Computed values

compound  functional  remark  d(ad–Ga), shortest, most stable site [angstrom]  adatom height at the lowest-energy site, relative to the outermost atom of the clean surface [angstrom]  Bader charge at the lowest-energy site [e]  magnitude of the adatom's Hirshfeld magnetic moment (spin only) at the lowest-energy site [Bohr magnetons]
a single Co adatom on Cu(100) with Ga in a quarter of its top layer  r2SCAN+rVV10  the added element's arrangement is assumed  2.41  1.49  0.12  2.08